DFT results

Compound & Symmetry & Method & Mean atomic volume [Å³ per atom] \\
\hline
cobalt aluminate spinel & - & DFT (r2SCAN) & 9.5 \\
MgAl$_2$Te$_4$ & I-4 & DFT (r2SCAN) & 32.9 \\